First-principles data

product complex of the gas-phase ligand exchange Al(N(CH3)2)3 + Si2H6 → AlH(N(CH3)2)2 + CH3N(CH3)SiH2SiH3, singlet
functional: PW6B95-D3(BJ)//ωB97X-D3(BJ)
remark: not checked against measurements
ΔH_298 with respect to the isolated reactants: -56.6 kJ mol⁻¹

the reactant complex of the gas-phase ligand exchange NbH3Cl2 + BH3 → NbH4Cl + BH2Cl, singlet
functional: ωB97M-V//ωB97X-D3(BJ)
remark: not checked against measurements
ΔH_298 with respect to the isolated reactants: -163.7 kJ mol⁻¹

reactant complex (RC) for the ligand-exchange reaction ScCl$_3$ + BBr$_3$ → ScBrCl$_2$ + BBr$_2$Cl in the gas phase, singlet
functional: r²SCAN-D4//ωB97X-D3(BJ)
remark: not checked against measurements
ΔH_298 with respect to the isolated reactants: -53.9 kJ mol⁻¹

reactant complex (RC) of the silylation CuI(g) + SiH$_2$Cl$_2$(g) → Cu(SiHCl$_2$)(g) + HI(g), singlet
functional: PW6B95-D3(BJ)//ωB97X-D3(BJ)
remark: not checked against measurements
ΔH_298 with respect to the isolated reactants: -73.2 kJ mol⁻¹